DFT results

compound, symmetry, case, method, remark, result
trigonal In3NSb2, P3m1, at the lattice parameters of In3NAs2, optB86b-vdW, -, mean density of states in a window of roughly ±0.2 eV centred on EF 0.228 states/eV per atom
B1-MoN, Fm-3m, -, r2SCAN+rVV10, -, mean density of states in a window of roughly ±0.2 eV centred on EF 0.800 states/eV per atom; average vF 6.252 10⁵ m/s
orthorhombic ordered Hf0.75Zr0.25, Pmm2, +2.4% isotropic strain within the (010) plane, GGA-PBE, -, mean density of states in a window of roughly ±0.2 eV centred on EF 0.788 states/eV per atom; average vF 3.536 10⁵ m/s
NbSi3C3Sn, Cm, on the lattice of GeSi3C3Sn, rSCAN, -, mean density of states in a window of roughly ±0.2 eV centred on EF 0.374 states/eV per atom
trigonal TiAl (titanium aluminide), P-3m1, -, rev-vdW-DF2, -, mean density of states in a window of roughly ±0.2 eV centred on EF 0.750 states/eV per atom; average vF 3.743 10⁵ m/s
hexagonal titanium osmium phosphide (TiOsP), P-62m, -1% isotropic strain within the (10-10) plane, r²SCAN, "doubtful: the average over energy may be far from the value at the Fermi level itself, and can even change the other way", mean density of states in a window of roughly ±0.2 eV centred on EF 0.663 states/eV per atom
tetragonal OSb2Te2, P4/nmm, -, r2SCAN+rVV10, doubtful, mean density of states in a window of roughly ±0.2 eV centred on EF 0.056 states/eV per atom
orthorhombic hafnium aluminum boride (Hf2AlB2), Cmmm, -, r²SCAN, -, mean density of states in a window of roughly ±0.2 eV centred on EF 0.271 states/eV per atom
AlB2-type NbB2, P6/mmm, -, GGA-PBEsol, -, mean density of states in a window of roughly ±0.2 eV centred on EF 0.338 states/eV per atom; average vF 8.254 10⁵ m/s
rhombohedral ordered Si0.5Ge0.125Sn0.375, R3m, "+1.6% biaxial strain parallel to (0001), zero out-of-plane strain", GGA-PBEsol, -, mean density of states in a window of roughly ±0.2 eV centred on EF 0.166 states/eV per atom; E_strain 5.351 meV atom⁻¹; mean in-plane normal stress in the tension-positive convention 2.135 GPa
rhombohedral cobalt nickel germanide (Co3NiGe4), R3, +0.8% isotropic strain within the (0001) plane, GGA-PBEsol, "doubtful: the k-mesh, or the interpolation on it, may be too coarse", mean density of states in a window of roughly ±0.2 eV centred on EF 0.440 states/eV per atom
orthorhombic CCrTe, Cmc2_1, at the lattice parameters of MoCTe, PBE+D3(BJ), -, mean density of states in a window of roughly ±0.2 eV centred on EF 0.454 states/eV per atom; DOS spin polarization near EF 24.23 %; highest spin magnetic moment among all atomic sites 2.030 μB